Simulation summary

gaseous BMe2(SiMe3), name: dimethyl(trimethylsilyl)borane; ωB97X-D3(BJ); Hirshfeld charge on the B atom 0.10 e; Hirshfeld charge on each methyl ligand -0.06 e; Hirshfeld charge on the trimethylsilyl ligand 0.01 e